Calculated properties

r²SCAN+rVV10 predicts that trigonal Al5Ga3As4Sb4 (P3m1, #156) has a calculated gap between filled and empty levels of 0.000 eV.